Computed values

crystal	symmetry	system	functional	remark	result
ellisite (Tl3AsS3)	R3m	-	PBEsol	-	hole mass (harmonic mean over directions) 0.368 m_e
Zn4CdMgO6	R3	-	PW91	-	hole mass (harmonic mean over directions) 0.547 m_e
Li4WO4	I4/mmm	-	r2SCAN	doubtful	hole mass (harmonic mean over directions) 0.277 m_e
Re2AuNaO8	I-4	-	PBEsol+U	doubtful	hole mass (harmonic mean over directions) 3.039 m_e
Zn2MgO3	Cc	uniaxial strain ∥ [001]: -1.5%	PBEsol	-	hole mass (harmonic mean over directions) 0.736 m_e; energy relative to the unstrained cell 1.014 meV/atom; uniaxial stress, positive in tension -1.711 GPa
ZrHfSi2O8	I-4m2	-	PBE	-	hole mass (harmonic mean over directions) 2.292 m_e
Al6GaBAs8	P-42m	-	PBE	-	hole mass (harmonic mean over directions) 0.198 m_e
MgZnSn2O6	Pmc21	-	PBE	doubtful	hole mass (harmonic mean over directions) 2.901 m_e